DFT results

According to r²SCAN+rVV10, without spin-orbit coupling, over all directions, SrMgSbCl [R-3m] has a mean electron mass of 0.35 electron masses.

As measured, SiC (phase not stated) has an electron mass of 0.6 m_e. At the r²SCAN level, carborundum (SiC) [No. 173] shows a mean electron mass of 0.41 electron masses.